Computed values

Compound & Space group & System & Method & Result \\
\hline
tetragonal CoAgAl & I4mm & (110) surface, thickness t = 8.2 Å & LDA & WF 4.93 eV \\
In4GaP5 & I-4m2 & (100) surface, 6.1 Å film & HSEsol & ionisation energy 5.62 eV \\
orthorhombic SnPbGe4Si10 & Amm2 & - & optB88-vdW & strong-absorption edge at α = 10 × 10⁴ cm⁻¹ 1.547 eV; reflectance at 589 nm 48.15 %; refractive index at 589 nm 4.938; imaginary refractive index (589 nm) 1.683; refractive index at 193 nm 0.778; imaginary refractive index (193 nm) 2.390 \\
orthorhombic CoIn2 & Fddd & (100) surface, thickness t = 5.2 Å & HSE06 & density of electronic states g(E) within roughly 0.2 eV on either side of the Fermi level 0.364 states/eV per atom; spin polarisation in the vicinity of the Fermi level 12.66 %; maximum site-projected spin moment 1.888 μ_B \\